Task: estimate the LDA result for In2Ga2N3As [P3m1] (+1.6% uniaxial strain along [0001]).
Answer: density of states within about 0.2 eV of the Fermi energy 0.097 states/eV per atom

Q: What does AM05 give for the Ca-Al compound CaAl₂ [R-3m] (in the CaSn₂ lattice)?
A: The density of states within about 0.2 eV of the Fermi energy is 1.007 states/eV per atom and the mean Fermi speed is 4.044 10⁵ m/s.

Task: estimate the TM result for Ta₂Nb₂C₅ (tantalum niobium carbide) [Cm] (under biaxial strain of +2.4% in the (001) plane).
Answer: density of states within about 0.2 eV of the Fermi energy 0.390 states/eV per atom

Q: What does r2SCAN+SOC give for PbCdS₂ (lead cadmium sulfide) [P4/mmm]?
A: The density of states within about 0.2 eV of the Fermi energy is 0.114 states/eV per atom.

Task: estimate the HSE06 result for the Cu-Ag-Sn compound Cu₂Ag₃Sn [Cmmm].
Answer: density of states within about 0.2 eV of the Fermi energy 0.256 states/eV per atom

Task: estimate the BEEF-vdW result for Ti₂FeIr₂CuGa₂ [P-4m2] (under biaxial strain of -1% in the (001) plane).
Answer: density of states within about 0.2 eV of the Fermi energy 0.477 states/eV per atom, spin polarization near EF 19.07 %, largest atomic spin magnetic moment 1.481 Bohr magnetons, E_strained − E_unstrained 2.302 meV/atom and direction-averaged in-plane stress σip (positive for tension) -2.346 GPa

Task: estimate the LDA result for the Ba-Ni compound Ba₄Ni [Pm-3m].
Answer: density of states within about 0.2 eV of the Fermi energy 0.834 states/eV per atom, GH 9.28 GPa, Hill-averaged Young's modulus 24.31 GPa, elastic stiffness coefficient c11 30.10 GPa, elastic stiffness coefficient c12 16.78 GPa and elastic stiffness coefficient c44 11.60 GPa

Task: estimate the GGA-PBEsol result for the Ni-Au-In compound NiAu₃In [I4mm] (under biaxial strain of +1% in the (100) plane).
Answer: density of states within about 0.2 eV of the Fermi energy 0.523 states/eV per atom, E_strained − E_unstrained 0.131 meV/atom and direction-averaged in-plane stress σip (positive for tension) 0.240 GPa

Q: What does r2SCAN+SOC give for AgInSn [C2/m] (+1% uniaxial strain along [001])?
A: The density of states within about 0.2 eV of the Fermi energy is 0.439 states/eV per atom.

Task: estimate the r²SCAN result for the Ni-Mg compound Ni₇Mg [Fm-3m] (under biaxial strain of +0.5% in the (001) plane).
Answer: density of states within about 0.2 eV of the Fermi energy 0.972 states/eV per atom, spin polarization near EF -66.72 % and largest atomic spin magnetic moment 0.756 Bohr magnetons

Task: estimate the r²SCAN result for GeSiC [I41md].
Answer: density of states within about 0.2 eV of the Fermi energy 0.094 states/eV per atom

Task: estimate the rVV10 result for CrFeH (chromium iron hydride) [Pmma] (under biaxial strain of +1.5% in the (100) plane).
Answer: density of states within about 0.2 eV of the Fermi energy 0.800 states/eV per atom

Task: estimate the GGA-PBEsol result for LiAc2OsSe6 [Fm-3m].
Answer: density of states within about 0.2 eV of the Fermi energy 0.942 states/eV per atom

Task: estimate the LDA result for Mn₄N (manganese nitride) [Pm-3m] (under biaxial strain of -1.5% in the (110) plane).
Answer: density of states within about 0.2 eV of the Fermi energy 0.905 states/eV per atom, spin polarization near EF 52.26 %, largest atomic spin magnetic moment 2.513 Bohr magnetons, magnetocrystalline anisotropy energy (positive for an easy axis) 0.003 meV/atom, uniaxial magnetocrystalline anisotropy constant Ku (positive for easy axis) 0.055 MJ/m³ and μ_orb of the most magnetic element 0.015 Bohr magnetons
When Mn4N (Pm-3m) is measured, the magnetic anisotropy constant is 0.088 MJ/m³ (uniaxial Ku, epitaxial (100) film on MgO(001), c/a 0.99, sputtered film). When unstrained Mn4N (Pm-3m) is measured, the ordered moment is 0.9 μB (for Mn, face-centre Mn site, antiparallel to corner Mn).

Q: What does GGA-PBEsol give for CaSc₂TiP₄ (calcium scandium titanium phosphide) [P2/m]?
A: The density of states within about 0.2 eV of the Fermi energy is 0.192 states/eV per atom.

Q: What does optPBE-vdW give for H-phase Ti₂AlC (under biaxial strain of +3% in the (10-10) plane)?
A: The density of states within about 0.2 eV of the Fermi energy is 0.375 states/eV per atom, the E_strained − E_unstrained is 23.26 meV/atom and the direction-averaged in-plane stress σip (positive for tension) is 8.323 GPa.

Task: estimate the GGA-PBEsol result for Ca2NiAu3Ga4 [P-4m2] (+3.6% biaxial strain in the (100) plane) (remark: doubtful).
Answer: density of states within about 0.2 eV of the Fermi energy 0.516 states/eV per atom and E_strained − E_unstrained 14.34 meV/atom

Q: What does SCAN+rVV10 give for Pt₂Si (platinum silicide) [I4/mmm] (under biaxial strain of +1.2% in the (100) plane)?
A: The density of states within about 0.2 eV of the Fermi energy is 0.236 states/eV per atom, the mean Fermi speed is 10.93 10⁵ m/s, the E_strained − E_unstrained is 3.656 meV/atom and the direction-averaged in-plane stress σip (positive for tension) is 3.198 GPa.

Q: What does r²SCAN give for the Ir-Co compound Ir₂Co₃ [I4/mmm] (remark: doubtful)?
A: The density of states within about 0.2 eV of the Fermi energy is 1.204 states/eV per atom, the spin polarization near EF is -10.07 % and the largest atomic spin magnetic moment is 1.807 Bohr magnetons.

Q: What does r2SCAN+rVV10 give for the Ti-Sn compound Ti₂Sn [P6₃/mmc] (-1.5% uniaxial strain parallel to [11-20])?
A: The density of states within about 0.2 eV of the Fermi energy is 0.468 states/eV per atom, the E_strained − E_unstrained is 2.322 meV/atom and the uniaxial stress (+ tensile, − compressive) is -2.748 GPa.

Q: What does HSE06 give for Ta₂NbSiC₄ [P3m1]?
A: The density of states within about 0.2 eV of the Fermi energy is 0.189 states/eV per atom.

Task: estimate the r²SCAN result for Co3CuNi4 [Cm] (-1.5% biaxial strain in the (001) plane).
Answer: density of states within about 0.2 eV of the Fermi energy 0.884 states/eV per atom, spin polarization near EF -69.24 %, largest atomic spin magnetic moment 1.990 Bohr magnetons, E_strained − E_unstrained 6.839 meV/atom and direction-averaged in-plane stress σip (positive for tension) -7.060 GPa

Q: What does GGA-PBEsol give for the Ca-Ti-Ir-Al compound CaTiIrAl [P4/nmm] (under biaxial strain of -1% in the (110) plane) (remark: doubtful: the average over energy may be far from the value at the Fermi level itself, and can even change the other way)?
A: The density of states within about 0.2 eV of the Fermi energy is 0.332 states/eV per atom.

Task: estimate the GGA-PBEsol result for MnCu₃Te₄ (manganese copper telluride) [P-42m] (in the MnFe₃Te₄ lattice).
Answer: density of states within about 0.2 eV of the Fermi energy 0.494 states/eV per atom, spin polarization near EF 17.75 %, largest atomic spin magnetic moment 3.015 Bohr magnetons and μ_orb of the most magnetic element 0.074 Bohr magnetons

Task: estimate the LAK result for Sn₄SiC₃ [R3m].
Answer: density of states within about 0.2 eV of the Fermi energy 0.304 states/eV per atom

Q: What does GGA-PBEsol give for Pb2Pt2SSe3 [P4mm]?
A: The density of states within about 0.2 eV of the Fermi energy is 0.395 states/eV per atom.

Q: What does GGA-PBEsol give for Fe5Sn [P-3m1] (-4.5% biaxial strain in the (0001) plane)?
A: The density of states within about 0.2 eV of the Fermi energy is 0.747 states/eV per atom, the spin polarization near EF is -28.09 %, the largest atomic spin magnetic moment is 2.345 Bohr magnetons and the direction-averaged in-plane stress σip (positive for tension) is -18.70 GPa.

Q: What does HSE06 give for the Ni-Pd-Sn compound NiPd₂Sn₄ [Cm] (biaxially strained by -4.5% in the (010) plane, cell otherwise fixed)?
A: The density of states within about 0.2 eV of the Fermi energy is 0.284 states/eV per atom.

Task: estimate the rVV10 result for the Ti-Cu-Ni compound Ti₄CuNi [P4/mmm].
Answer: density of states within about 0.2 eV of the Fermi energy 0.648 states/eV per atom

Task: estimate the GGA-PBEsol result for L12 ZrIr₃ [Pm-3m].
Answer: density of states within about 0.2 eV of the Fermi energy 0.687 states/eV per atom, mean Fermi speed 5.194 10⁵ m/s, GH 166.7 GPa, Hill-averaged Young's modulus 422.1 GPa, elastic stiffness coefficient c11 446.9 GPa and elastic stiffness coefficient c12 227.1 GPa

Q: What does PBEsol+SOC give for a sheet of GeSeTe (both in-plane lattice constants changed by +1%)?
A: The density of states within about 0.2 eV of the Fermi energy is 0.576 states/eV per atom.

Task: estimate the HISS result for the Ti-Fe-Cu compound Ti₂FeCu [P4/mmm].
Answer: density of states within about 0.2 eV of the Fermi energy 0.574 states/eV per atom and mean Fermi speed 2.891 10⁵ m/s